First-principles data

We ran rev-vdW-DF2 on Rh(cyclo-CCHCHCHCH)* → Rh* + cyclo-CCHCHCHCH* on Rh(211) and found that its Rh-C bond length in the transition state (breaking bond) is 2.54 Å, its modulus of the imaginary harmonic frequency of the transition structure on a rigid slab is 130 cm-1, its transition-state net Bader charge of the adsorbate is -0.21 e and its E_ZPE(TS) − E_ZPE(IS) is 0.00 eV.